We ran ωB97M-V//ωB97X-D3(BJ) on gaseous SeCl(OtBu) (name: (tert-butoxo)chloroselenium) (remark: not checked against measurements; the ion is at best metastable) and found that its adiabatic IP is 8.38 eV.

When gaseous MoCl4(hmds) (name: (bis(trimethylsilyl)amido)tetrachloromolybdenum) is calculated with ωB97M-V//ωB97X-D3(BJ) (remark: not checked against measurements), the adiabatic IP is 8.20 eV.

We ran CCSD(T)//ωB97X-D3(BJ) on gaseous Pt(CO)3 (name: tricarbonylplatinum) and found that its adiabatic IP is 8.45 eV.

We ran r2SCAN-D4//ωB97X-D3(BJ) on gaseous Cr(CO)4(NH3) (name: amminetetracarbonylchromium) (remark: not checked against measurements; the double hybrid and the other functionals disagree; a ground state's spin is unsure) and found that its adiabatic IP is 7.41 eV.